According to r2SCAN+rVV10, a surface O atom (bonded to 3 In, and to Si of the adsorbate; 0.2 Å above the adsorbate-free surface's top heavy atom) beside reacted SiH2Cl2 (split into ClH2Si (on O) and Cl (on In)) on bare bixbyite In2O3(111) (coverage 0.56 per nm²) (remark: other products may be lower) has a smallest bond length d(O–In) of 2.34 angstrom, a longest O–In bond length of 2.43 angstrom and an O–Si(ads) bond length of 1.62 angstrom.